Computed values

compound  space group  functional  result
AlFeGaIn2NO6  P63mc  r2SCAN+U  mean atomic volume 11 Å³ per atom
BaSe3Zr  Pnma  a fit to the RPA's screening (on r2SCAN's bands)  reciprocal screening length 1.21 Å⁻¹